{"compound": "α-cristobalite SiO2(101) with 4.9 single silanols per nm²", "system": "band of the Hf-N stretch of N bonded to two C and Hf (mixed with the torsion of CH3 bonded to C; the 3rd highest in wavenumber of 3 such; 2 modes per cell) at the reacting site after the step O-H* + Hf(NEtMe)4 → O-Hf(NEtMe)3* + HNEtMe, 1.6 nm² cell", "method": "rev-vdW-DF2", "remark": "such values missed their lab check in r2SCAN+rVV10; the product may have lower forms; less sure, as it couples to atoms that were held", "harmonic wavenumber (intensity-weighted mean) [cm-1]": 296}
{"compound": "clean Si(001)-2×1", "system": "band of the Si-H stretch of SiH bonded to three Si (one mode per cell) at the reacting site after the step BH3(g) → BH2* + H* (at neighbouring atoms of two dimers in one row (bare Si and bare Ge)), 2.4 nm² cell", "method": "r²SCAN+rVV10", "remark": "the product may have lower forms", "harmonic wavenumber [cm-1]": 2159, "anharmonic wavenumber (Morse estimate) [cm-1]": 2078, "harmonic wavenumber with D in place of H [cm-1]": 1553}